First-principles data

With r²SCAN+rVV10, we obtain for a free-standing (211) film of 4 cation layers cut from antipolar orthorhombic (Pbca) Hf0.5Zr0.5O2 (indexed on a 10.0 × 5.2 × 5.1 Å cell, Hf and Zr in alternate planes, bare) (remark: not checked against measurements) a mean bond length in cation layer 1 (counted from the face with the higher vacuum level) of 2.118 Å, a mean bond length in cation layer 2 (counted from the face with the higher vacuum level) of 2.140 Å, a mean bond length in cation layer 3 (counted from the face with the higher vacuum level) of 2.140 Å and a mean bond length in cation layer 4 (counted from the face with the higher vacuum level) of 2.118 Å.

Calculations on an isolated slab with 8 metal-atom layers built from bulk P21/c HfO2 in the (-101) orientation (with 1 NH in place of 1 O per face in a 35 Å² surface unit cell) with r²SCAN+rVV10 (remark: not checked against measurements) yield a mean bond length in cation layer 1 (counted from the surface, mean of both faces) of 2.089 Å, a mean bond length in cation layer 2 (counted from the surface, mean of both faces) of 2.123 Å, a mean bond length in cation layer 3 (counted from the surface, mean of both faces) of 2.129 Å and a mean bond length in cation layer 4 (counted from the surface, mean of both faces) of 2.126 Å.

With r²SCAN+rVV10, we obtain for a substrate-free film comprising 5 (111) cation planes of the cubic ZrO2 crystal (P-43m) (bare slab, symmetry preserved) (remark: not checked against measurements; keeps its phase only while its symmetry is held) a mean bond length in cation layer 1 (counted from the face with the higher vacuum level) of 2.182 Å, a mean bond length in cation layer 2 (counted from the face with the higher vacuum level) of 2.177 Å, a mean bond length in cation layer 3 (counted from the face with the higher vacuum level) of 2.181 Å, a mean bond length in cation layer 4 (counted from the face with the higher vacuum level) of 2.178 Å and a mean bond length in cation layer 5 (counted from the face with the higher vacuum level) of 2.180 Å.